3R-niobium(IV) sulfide, sheet, 2 layers
functional: GGA-PBEsol
electronic DOS in a window of about ±0.2 eV centered on the Fermi energy: 0.901 states/eV per atom

HfNZr (Pmn2₁), (100) slab, 6.5 Å film
functional: r²SCAN
electronic DOS in a window of about ±0.2 eV centered on the Fermi energy: 0.799 states/eV per atom

MnP-type NiSi (Pnma), (001) surface, 5.6 Å film
functional: r²SCAN
electronic DOS in a window of about ±0.2 eV centered on the Fermi energy: 0.639 states/eV per atom

GaLa₃ (Pm3̄m)
functional: r²SCAN
electronic DOS in a window of about ±0.2 eV centered on the Fermi energy: 1.292 states/eV per atom
average v_F: 3.212 10⁵ m/s

CuIr₂ (I4/mcm), (101) slab, 8.8 Å film
functional: RPBE
electronic DOS in a window of about ±0.2 eV centered on the Fermi energy: 1.086 states/eV per atom

Ni2AsBi (P-6m2)
functional: PBE+rVV10L
electronic DOS in a window of about ±0.2 eV centered on the Fermi energy: 0.604 states/eV per atom
average v_F: 5.622 10⁵ m/s

CaCo₄Si₄Zr (C2/m), (010) slab, 7.6 Å film
functional: GGA-PBEsol
electronic DOS in a window of about ±0.2 eV centered on the Fermi energy: 0.690 states/eV per atom

L12 Au₃Li
functional: GGA-PBEsol
remark: doubtful
electronic DOS in a window of about ±0.2 eV centered on the Fermi energy: 0.248 states/eV per atom

elemental iron, (0001) film, about 10 Å thick, with Co for the outermost Fe
functional: GGA-PBE
remark: doubtful
electronic DOS in a window of about ±0.2 eV centered on the Fermi energy: 1.052 states/eV per atom
spin polarisation near the Fermi level: -0.51 %
largest local spin magnetic moment μ_spin: 1.535 μB

CrRu₂Zr (P4/mmm)
functional: GGA-PBEsol
electronic DOS in a window of about ±0.2 eV centered on the Fermi energy: 1.104 states/eV per atom
average v_F: 2.302 10⁵ m/s
spin polarisation near the Fermi level: 73.85 %
largest local spin magnetic moment μ_spin: 2.227 μB

GaZr₂ (I4/mcm), (101) slab, 10.5 Å film
functional: GGA-PBEsol
electronic DOS in a window of about ±0.2 eV centered on the Fermi energy: 1.023 states/eV per atom

Si₄TiZr (Amm2)
functional: GGA-PBEsol
electronic DOS in a window of about ±0.2 eV centered on the Fermi energy: 0.238 states/eV per atom

BiLu₂P (R3̄m)
functional: GGA-PBE
electronic DOS in a window of about ±0.2 eV centered on the Fermi energy: 0.318 states/eV per atom
average v_F: 5.640 10⁵ m/s

Ni3Sb4 (C2/m), (001) surface, 15.7 Å film
functional: GGA-PBEsol
electronic DOS in a window of about ±0.2 eV centered on the Fermi energy: 0.536 states/eV per atom

Cd₃Th (P6₃/mmc), (0001) slab, 4.9 Å film
functional: r²SCAN+SOC
remark: doubtful
electronic DOS in a window of about ±0.2 eV centered on the Fermi energy: 1.098 states/eV per atom

FeYAsS (P4/nmm), (100) surface, 8.9 Å film
functional: GGA-PBEsol
electronic DOS in a window of about ±0.2 eV centered on the Fermi energy: 0.528 states/eV per atom
spin polarisation near the Fermi level: -36.44 %
largest local spin magnetic moment μ_spin: 2.012 μB